First-principles data

cubic sodium thioarsenate [I-43m, #217], in the unit cell of Na3PS4 by HSE06@PBE => computed electronic band gap 2.48 eV
tetragonal Fe4CoPdNi2 [P4/mmm, #123] by EAM (force field) (remark: doubtful: it relaxed to a cell whose proportions differ from the given one's by over 8%; without LO-TO splitting) => highest Γ-point phonon frequency 302 cm-1
rhombohedral Li2NbBiO6 [R3, #146], ε_[1-100] = -2.4%, uniaxial by PBEsol => computed electronic band gap 1.52 eV
tetragonal Ba2HgZnO4 [P4/mmm, #123], +2% biaxial strain parallel to (001), zero out-of-plane strain by PBE (remark: doubtful: the gap is so narrow that the bands may be crossed or inverted) => computed smallest valence-to-conduction band gap at the same k-point 1.384 eV